CaGdAgS3 in C2/m by HSE06 hybrid DFT → calculated minimum vertical gap between the valence and conduction bands 1.58 eV
Ca4MgS5 in Immm by HSE06 hybrid DFT → calculated minimum vertical gap between the valence and conduction bands 3.78 eV, calculated band gap including spin-orbit coupling 3.51 eV
TlPdCl3 in Pm-3m by r2SCAN meta-GGA → calculated minimum vertical gap between the valence and conduction bands 0.86 eV, calculated band gap including spin-orbit coupling 0.33 eV
K2NaZnB5O10 in C2/c by r2SCAN meta-GGA → calculated minimum vertical gap between the valence and conduction bands 4.82 eV
CsGaCl4 in Pnma by HSE06 hybrid DFT → calculated minimum vertical gap between the valence and conduction bands 6.15 eV, calculated band gap including spin-orbit coupling 6.15 eV
ordered In0.5Ga0.5F3 in R-3 by HSE06 hybrid DFT → calculated minimum vertical gap between the valence and conduction bands 7.07 eV, calculated band gap including spin-orbit coupling 6.98 eV
Cs2PtICl3 in Amm2 by HSE06 hybrid DFT → calculated minimum vertical gap between the valence and conduction bands 2.94 eV, calculated band gap including spin-orbit coupling 2.75 eV, calculated smallest same-k valence-to-conduction gap with SOC 2.75 eV
Li3Ce3USe8 in R-3m by r2SCAN+rVV10 → calculated minimum vertical gap between the valence and conduction bands 0.34 eV
NaLaCu2F8 in I422 by HSE06 hybrid DFT → calculated minimum vertical gap between the valence and conduction bands 5.61 eV
K3LuP2 in Ibam by HSE06 hybrid DFT → calculated minimum vertical gap between the valence and conduction bands 1.78 eV, calculated band gap including spin-orbit coupling 1.77 eV
Zn3(VO)2(PO4)4 in Fmm2 by r2SCAN meta-GGA → calculated minimum vertical gap between the valence and conduction bands 1.77 eV
K4Sr2SnP4 in Cc by HSE06 hybrid DFT → calculated minimum vertical gap between the valence and conduction bands 1.58 eV, calculated band gap including spin-orbit coupling 1.57 eV, calculated smallest same-k valence-to-conduction gap with SOC 1.57 eV
ZnIn2Se4 in R3m by HSE06 hybrid DFT → calculated minimum vertical gap between the valence and conduction bands 0.73 eV, calculated band gap including spin-orbit coupling 0.60 eV, calculated smallest same-k valence-to-conduction gap with SOC 0.60 eV; vs measured: ZnIn2Se4 (phase not stated): smallest direct gap = 2.0 eV, band gap = 1.82 eV (single crystal, photoelectric measurements)
LiFe(AsO4)(OH) in P-1 by HSE06 hybrid DFT → calculated minimum vertical gap between the valence and conduction bands 4.08 eV
C4H6AgF6N2Sb in P2_1/c by r2SCAN+rVV10 → calculated minimum vertical gap between the valence and conduction bands 3.56 eV, calculated band gap including spin-orbit coupling 3.51 eV
FeTaO4 in Pnc2 by HSE06 hybrid DFT → calculated minimum vertical gap between the valence and conduction bands 3.78 eV, calculated band gap including spin-orbit coupling 3.74 eV